| compound | system | method | result |
|---|---|---|---|
| adsorbed NH3 on a bare α-Al2O3 (0001) surface | molecularly adsorbed at 0.73 per nm² | r2SCAN+rVV10 | min. d(N–Al), adsorbate N to surface Al 1.97 Å; maximum change in N–H bond length upon adsorption 0.003 Å |
| HNEt2 adsorbed on bare NiAl(110) | molecularly adsorbed at 1.08 per nm² | vdW-DF2 | min. d(N–Al), adsorbate N to surface Al 2.20 Å |